According to DFT (PBEsol), the ilmenite phase of RbTaO₃ (under stress-free conditions) (remark: not checked against measurements; the ilmenite-type cell's phonons weren't tested) has an energy above the perovskite phase of -58.1 meV per formula unit.